Simulation summary

B3LYP predicts that ZrSiO4 (space group P2) has a calculated E<sub>gap</sub> of 6.54 eV. Experiment gives ZrSiO4 (amorphous) a band gap of 6.0 eV.
PBEsol predicts that FeTi2S2Se2 (space group C2/m) has an a-axis lattice constant of 12.42 Å, a cell parameter along the b axis of 3.369 Å, a lattice parameter c of 5.819 Å, a calculated density of 5.661 g/cc, a nearest-neighbor distance averaged over all atoms of 2.350 Å and a conventional-cell β of 115.8 degrees.
vdW-DF-cx gives Zr2FeCo3 (space group R-3m) an average DOS within approximately ±0.4 eV of the Fermi level of 1.178 states/eV per atom, a spin polarisation in the vicinity of the Fermi level of -21.10 % and a maximum atom-resolved spin moment of 1.831 μ_B.
PET-OMAD-S (machine-learned potential) gives SnSi<sub>5</sub>C<sub>3</sub>Ge<sub>3</sub> (space group Pm) a ΔE<sub>f</sub> of 0.26 eV/atom.
PBEsol gives Pb3SSeTe (space group I4mm) a lowest Γ-point phonon frequency excluding acoustic modes (imaginary reported as negative) of -44.83 cm^-1.
LDA predicts that an As atom occupying a Te lattice site (AsTe) (site 4 of 5) in Mo<sub>2</sub>W<sub>2</sub>Se<sub>3</sub>Te<sub>5</sub> (space group P3m1) (6.67% As doping) (remark: doubtful) has a net spin magnetisation per cell of 0.000 μ_B and a maximum atom-resolved spin moment of 0.000 μ_B.
HSEsol gives an isolated sheet of titanium chromium sulfide TiCrS<sub>4</sub> (space group P2/m) (2L) a calculated E<sub>gap</sub> of 0.00 eV.
LDA gives an isolated sheet of tungsten disulfide (WS<sub>2</sub>) (space group P6<sub>3</sub>/mmc) (3L) a calculated E<sub>gap</sub> of 1.07 eV. As measured, WS2 (P63/mmc) has an optical gap of 2.1 eV (monolayer).
SevenNet-l3i5 (machine-learned potential) predicts that the (110) facet of tungsten molybdenum silicide WMoSi<sub>4</sub> (space group P4/mmm) (6.8-Å-thick slab) has a surface energy of 1.68 J/m².
r²SCAN predicts that the (11-20) facet of AlGaPAs (space group P3m1) (7.9-Å-thick slab) has a CBM depth below vacuum of 3.69 eV.
PET-OMAD-S (machine-learned potential) predicts that intermetallic AgCuIn<sub>4</sub> (space group I422) (remark: without LO-TO splitting) has a highest Γ-point phonon frequency of 180 cm^-1.
PBE predicts that a N atom occupying a C lattice site (NC) in Si<sub>2</sub>CO<sub>6</sub> (space group C2) (sublattice concentration 1/6) has a net spin magnetisation per cell of 1 μ_B and a maximum atom-resolved spin moment of 0.203 μ_B.
HSE06@PBE gives the (110) facet of zinc-blende hafnium carbide (space group F-43m) (7.1-Å-thick slab) a CBM depth below vacuum of 2.70 eV.
PBE predicts that a slab cut parallel to the (001) plane of iron monoboride (FeB) (~8 Å thick, outermost Fe replaced by Ni) has a work function Φ of 5.04 eV.
PBE gives the (111) facet of niobium (Nb) (5.7-Å-thick slab) (remark: doubtful: it includes the strain energy of another functional's geometry) a surface energy of 2.38 J/m². When Nb (Im-3m) is measured, the mean surface energy is 2.1 J/m² (high temperature, near melting point).
PBE+D3(BJ) gives WHf3Se8 (space group Pmm2) a calculated density of 8.169 g/cc, a nearest-neighbor distance averaged over all atoms of 2.628 Å, an a-axis lattice constant of 3.526 Å, a cell parameter along the b axis of 12.61 Å, a lattice parameter c of 6.180 Å and an average distance from Hf to its 6 nearest neighbors of 2.669 Å.